When an O atom (bonded to 2 In, 1 Ga and 1 Zn; 3.28 Å from the defect) at an O vacancy holding one H (charge +1; as H on metal; the missing O was bonded to 2 In and 1 Ga; nearest metals In at 2.0 Å, Ga at 2.0 Å, In at 2.1 Å, Ga at 3.0 Å and In at 3.5 Å) in amorphous InGaZnO4 of low density (5.24 g/cm³) is calculated with r2SCAN (remark: such values missed their lab check; a learned potential made the glass), the ¹⁷O quadrupole coupling C_Q (eQV_zz/h) is -2.02 MHz and the ηQ is 0.69.